Calculated properties

Crystal, System, Method, Remark, Standard Gibbs energy change at 25 °C [kJ/mol]
"the aqueous conversion of [Pb(C3H3O4)(H2O)3]⁺ (roughly square pyramidal, singlet, ligand bound by 2 carboxyl O, protonated at carboxyl O) to [Pb(C3H3O4)(H2O)2]⁺ (seesaw, singlet, ligand bound by 2 carboxyl O, protonated at carboxyl O)", "balanced by liquid water; ligand, in any protonation state: malonate", r2SCAN-D4/SMD//B3LYP-D4 with no outer waters, not checked against measurements, 1.8